{"compound": "K2HoF5", "space_group": "Pnma", "method": "PBEsol with Hubbard-I f levels", "remark": "probably, if the other bands' is wider than in PBEsol", "calculated band gap in the Hubbard-I approximation (zero or set by a 4f level) [eV]": 8.1}
{"compound": "YbSn", "space_group": "P4/mmm", "method": "PBEsol with Hubbard-I f levels", "calculated band gap in the Hubbard-I approximation (zero or set by a 4f level) [eV]": 0.00}